First-principles data

At the GGA-PBEsol level, La-for-Hf substitution in a monoclinic HfO2(010) stack with TiN(001) electrodes on both sides (distance 2.8 Å to the electrode's outermost atomic plane, interface 1, bonds to 7 O, 9.4×10¹³ cm⁻²) (remark: one site in one model; only its sign was checked against measurements) shows an electron Schottky barrier shift (positive if the effective work function rises) of 0.21 eV.